Simulation summary

Interstitial Cl (Clᵢ) diffusion in disilicon dinitride oxide (Si₂N₂O) (orthorhombic, singly negative) was studied in r²SCAN (remark: this method missed its lab check), where its migration barrier along [0 0 1] equals 0.61 eV.

Within RPA+ on r2SCAN's orbitals, Vac_O-mediated Cl_O diffusion in alumina (Al₂O₃) (corundum, triply positive) (remark: this method missed its lab check) is found to have a ΔEm for three-dimensional migration of 2.29 eV.

Interstitial vanadium diffusion in silicon carbide (SiC) (3C, net charge 0, unpaired electrons: 5) was studied in HSE06 (remark: In r2SCAN, at the highest saddle, a mostly filled level lies 0.13 eV above the host's conduction edge, so with that method's gap the defect may not hold this charge there; If the spin changes on the way, to 3 unpaired electrons, the barrier in r2SCAN could be as low as 2.88 eV; If the spin changes on the way, to 3 unpaired electrons, the barrier in HSE06 could be as low as 2.90 eV; If the spin changes on the way, to 1 unpaired electrons, the barrier in r2SCAN in the smaller cell could be as low as 3.09 eV; this method missed its lab check), where its ΔEm for three-dimensional migration equals 3.50 eV.

Interstitial Pd (Pdᵢ) diffusion in germanium (Ge) (net charge 0) was studied in HSE06, where its ΔEm for three-dimensional migration equals 0.04 eV.

Within HSE06, Vac_Y-mediated Mg_Y diffusion in rhombohedral yttrium oxyfluoride (YOF) (space group R-3m) (rhombohedral, net charge -4) (remark: 1 of the search's elastic bands or relaxations gave no result, which could hide a lower path; The guest and the vacancy have formal charges of one sign, so they may repel, and be kept together only by the definition) is found to have an Em in the (0 0 1) plane of 2.84 eV and a highest TS energy among impurity hops of 1.96 eV.

Ag migration by the interstitial mechanism in BN (hexagonal, charge 0, unpaired electrons: 1) was studied in RPA+ on r2SCAN's orbitals (remark: The program warned of lost_moment; this method missed its lab check), where its Em in the (0 0 1) plane equals 0.05 eV.

Within r²SCAN, interstitial Br (Brᵢ) diffusion in zinc telluride (ZnTe) (singly negative) (remark: this method missed its lab check) is found to have a ΔEm for three-dimensional migration of 0.90 eV.

Interstitial Ru (Ruᵢ) diffusion in indium phosphide (InP) (singly positive, unpaired electrons: 3) was studied in r²SCAN (remark: The search reached its limit of time before it had tried every likely hop, so a lower path is likelier than usual), where its ΔEm for 3D migration equals 0.57 eV.